BaPdO2 (space group Cmcm) (at 300 K) was studied in DFT (r2SCAN), where its 3rd-order/2nd-order force ratio in percent for thermal displacements with classical statistics equals 17, its four-phonon percentage of the total scattering rate of heat-carrying phonons equals 6 and its wave-like tunneling share of κ_L in percent equals 2.
Within r2SCAN+U, Mn3Ga2O8 (space group C2/m) (at 300 K) is found to have a 3rd-order/2nd-order force ratio in percent for thermal displacements with classical statistics of 15, a four-phonon percentage of the total scattering rate of heat-carrying phonons of 7 and a wave-like tunneling share of κ_L in percent of 3.
AgGaCr4S8 (space group F-43m) (at 300 K) was studied in DFT (r2SCAN), where its 3rd-order/2nd-order force ratio in percent for thermal displacements with classical statistics equals 17, its four-phonon percentage of the total scattering rate of heat-carrying phonons equals 7 and its wave-like tunneling share of κ_L in percent equals 2.
Within r2SCAN+U, NiTaO4 (space group I4_1md, tetragonal) (at 300 K) is found to have a 3rd-order/2nd-order force ratio in percent for thermal displacements with classical statistics of 16, a four-phonon percentage of the total scattering rate of heat-carrying phonons of 7 and a wave-like tunneling share of κ_L in percent of 5.
LiHo3Ge2O8F2 (space group C2/c) (at 600 K) was studied in DFT (r2SCAN), where its 3rd-order/2nd-order force ratio in percent for thermal displacements with classical statistics equals 21, its four-phonon percentage of the total scattering rate of heat-carrying phonons equals 15 and its wave-like tunneling share of κ_L in percent equals 39.
BiSnSbO6 (space group P-31c, trigonal) (at 600 K) was studied in DFT (r2SCAN), where its 3rd-order/2nd-order force ratio in percent for thermal displacements with classical statistics equals 19, its four-phonon percentage of the total scattering rate of heat-carrying phonons equals 13 and its wave-like tunneling share of κ_L in percent equals 18.
tapiolite FeTa2O6 (at 600 K) was studied in r2SCAN+U, where its 3rd-order/2nd-order force ratio in percent for thermal displacements with classical statistics equals 21, its four-phonon percentage of the total scattering rate of heat-carrying phonons equals 18 and its wave-like tunneling share of κ_L in percent equals 25.
Within DFT (r2SCAN), Ga4SnO8 (space group C2/m, monoclinic) (at 300 K) is found to have a 3rd-order/2nd-order force ratio in percent for thermal displacements with classical statistics of 14, a four-phonon percentage of the total scattering rate of heat-carrying phonons of 5 and a wave-like tunneling share of κ_L in percent of 2.
Within r2SCAN+rVV10, Ba2ZnSe3 (space group Pnma, orthorhombic) (at 600 K) is found to have a 3rd-order/2nd-order force ratio in percent for thermal displacements with classical statistics of 29, a four-phonon percentage of the total scattering rate of heat-carrying phonons of 11 and a wave-like tunneling share of κ_L in percent of 23.
Within DFT (r2SCAN), ZnInCrSe4 (space group Imma) (at 300 K) is found to have a 3rd-order/2nd-order force ratio in percent for thermal displacements with classical statistics of 18, a four-phonon percentage of the total scattering rate of heat-carrying phonons of 7 and a wave-like tunneling share of κ_L in percent of 4.
Within DFT (r2SCAN), Mg2VSbO6 (space group R3) (at 300 K) is found to have a 3rd-order/2nd-order force ratio in percent for thermal displacements with classical statistics of 15, a four-phonon percentage of the total scattering rate of heat-carrying phonons of 3 and a wave-like tunneling share of κ_L in percent of 3.
Li3Sr2C6O6N6F (space group P6_3/m, hexagonal) (at 600 K) was studied in DFT (r2SCAN), where its 3rd-order/2nd-order force ratio in percent for thermal displacements with classical statistics equals 16, its four-phonon percentage of the total scattering rate of heat-carrying phonons equals 20 and its wave-like tunneling share of κ_L in percent equals 45.
Within DFT (r2SCAN), Ga(SO4)F (space group C2/c, monoclinic) (at 300 K) is found to have a 3rd-order/2nd-order force ratio in percent for thermal displacements with classical statistics of 13, a four-phonon percentage of the total scattering rate of heat-carrying phonons of 20 and a wave-like tunneling share of κ_L in percent of 7.
KY2CuS4 (space group Cmcm, orthorhombic) (at 300 K) was studied in DFT (r2SCAN), where its 3rd-order/2nd-order force ratio in percent for thermal displacements with classical statistics equals 20, its four-phonon percentage of the total scattering rate of heat-carrying phonons equals 12 and its wave-like tunneling share of κ_L in percent equals 5.
MgZnZrO4 (space group Imma) (at 300 K) was studied in DFT (r2SCAN), where its 3rd-order/2nd-order force ratio in percent for thermal displacements with classical statistics equals 17, its four-phonon percentage of the total scattering rate of heat-carrying phonons equals 5 and its wave-like tunneling share of κ_L in percent equals 4.
Within DFT (r2SCAN), Lu2Ru2O7 (space group Fd-3m) (at 300 K) is found to have a 3rd-order/2nd-order force ratio in percent for thermal displacements with classical statistics of 14, a four-phonon percentage of the total scattering rate of heat-carrying phonons of 12 and a wave-like tunneling share of κ_L in percent of 14.